We ran r²SCAN on Mn3Pt5 (P2/m) and found that its net moment is 0.0 μB/atom. We ran HSE12 on Hf2NbS3Te3 (P3m1) (-3% biaxial strain in the (0001) plane) and found that its calculated band gap is 0.0 eV. When SeTe4Zn5 (I-4m2) is calculated with HSE06, the density is 5.476 g/cm³, the mean distance to the nearest neighbour is 2.612 Å, the lattice constant a is 4.288 Å, the lattice constant c is 30.22 Å and the mean distance from the Zn site to its 4 nearest neighbours is 2.624 Å. When HgS2TeZn2 (I-4m2) (pressure: 6 GPa) is calculated with MACE-MPA-0+D3(BJ) (machine-learned potential), the volume is 23 Å³/atom.